DFT results

## Cu5Ru (space group C2/m, no. 12), neutral vacancy on the Cu sublattice (next to 12 Cu), calculated in a cell of 30 atoms
r2SCAN meta-GGA results
N(E) within ~0.4 eV of EF: 0.515 states/eV per atom

## Al6Cu3Ru (space group P3m1, no. 156), Pb at the Al position (site 1 of 6), substitution level 1/18
OFR2 results
N(E) within ~0.4 eV of EF: 0.224 states/eV per atom

## Al4CaO8Sr (space group Imm2, no. 44)
HSE06 hybrid DFT results
computed maximum bandgap in the neighbourhood of the Fermi energy: 6.015 eV
computed electronic gap between occupied and empty levels: 6.015 eV

## AlY3(111) slab (space group Pm-3m, no. 221), 10.9 Å thin film
r2SCAN meta-GGA results
surface energy: 1.06 J/m²

## Pd2ScZn3 (space group P6/mmm, no. 191)
DFT-LDA results
N(E) within ~0.4 eV of EF: 0.559 states/eV per atom

## Ta2CoAl3 (space group R-3m), Ti substituting for Ta, 1 in 8
DFT (PBEsol) results
N(E) within ~0.4 eV of EF: 0.794 states/eV per atom

## C2SeTeZr4 (space group P-6m2, no. 187)
HSE06 hybrid DFT results
N(E) within ~0.4 eV of EF: 0.193 states/eV per atom

## ZrMoGe (space group Pnma), (010) surface, 3.5 Å film
r²SCAN+SOC results
N(E) within ~0.2 eV of EF: 0.539 states/eV per atom

## AuCuSi2Sr(100) slab (space group I-4m2, no. 119), 8.5 Å thin film
r2SCAN meta-GGA results
electron work function: 3.86 eV

## ordered PbSe0.5Te0.5(11-20) slab (space group R3m, no. 160), 4.3 Å thin film
HSEsol results
remark: doubtful: it includes the strain energy of another functional's geometry
surface energy: 0.28 J/m²

## AuMg4PdPt2 (space group R-3m, no. 166)
HSE06 hybrid DFT results
N(E) within ~0.4 eV of EF: 0.271 states/eV per atom

## Ge2NpPd2 (space group I4/mmm, no. 139)
DFT (PBEsol) results
N(E) within ~0.2 eV of EF: 1.862 states/eV per atom
electron spin polarization in an energy window around EF: 59.92 %
highest spin magnetic moment among all atomic sites: 3.589 Bohr magnetons

## GeHgSb2(110) slab (space group I-42d, no. 122), 11.2 Å thin film
DFT-LDA results
remark: doubtful: it includes the strain energy of another functional's geometry
surface energy: 0.57 J/m²

## PdSe6Ta2 (space group C2/m, no. 12), Nb at the Ta position, substitution level 1/6
HSE06+D3(BJ) results
remark: doubtful: it includes the strain energy of another functional's geometry
substitution energy E_sub: -0.07 eV

## Gd4O9Sr3 (space group R3, no. 146), neutral Sr interstitial, 32-atom supercell, referenced to the pure elements
DFT (PBEsol) results
energy of formation: 2.27 eV

## AlNb6Sn (space group Pm-3, no. 200)
r2SCAN meta-GGA results
volume per atom: 18.0 Å³ per atom

## Au2MgSc2(100) slab (space group P4/mbm, no. 127), 11.5 Å thin film
r2SCAN meta-GGA results
remark: doubtful: the cells may differ in a second way, such as a distortion that only some of them made, so their differences needn't come from the stated change
N(E) within ~0.2 eV of EF: 0.704 states/eV per atom

## Mo3Nb5(110) slab (space group P4/mmm, no. 123), 4.5 Å thin film
r2SCAN meta-GGA results
electron work function: 4.45 eV

## Mg4RbSb3 (space group R-3m, no. 166), In at the Mg position (4-fold site), substitution level 1/16
DFT-LDA results
remark: doubtful: it includes the strain energy of another functional's geometry
substitution energy E_sub: 1.11 eV

## NbO4V(100) slab (space group Cmm2, no. 35), 6.6 Å thin film
GAM results
magnetic moment per atom: 0.33 μ_B/atom

## WCo8 (space group I4/mmm), (001) surface, 3.5 Å film
MACE-MPA-0 (machine-learned potential) results
surface energy: 2.66 J/m²

## SnSb2Te4 (space group R-3m), Ag substituting for Sn, 1 in 4
r²SCAN+rVV10 results
unit cell dimension a: 4.300 Å
lattice parameter c: 41.40 Å
avg. dopant–NN distance (6 neighbors): 3.016 Å
relative variation of the volume per atom: -3.126 %

## Hf2Se4Te2Ti (space group C2/m, no. 12)
HSE06+D3(BJ) results
remark: doubtful
N(E) within ~0.4 eV of EF: 0.162 states/eV per atom

## ordered In0.5Al0.5N (space group Cm, no. 8), neutral vacancy on the In sublattice (site 3 of 3), calculated in a cell of 32 atoms
HSE06 hybrid DFT results
computed maximum bandgap in the neighbourhood of the Fermi energy: 1.065 eV
computed electronic gap between occupied and empty levels: 1.065 eV
total spin moment per cell: 3 Bohr magnetons
highest spin magnetic moment among all atomic sites: 0.668 Bohr magnetons
experiment: In0.5Al0.5N (alloy, wurtzite, P63mc): optical gap 2.56 eV (film, sputtered on sapphire, degenerate n-type 10^20-10^21 cm-3, Burstein-Moss shifted)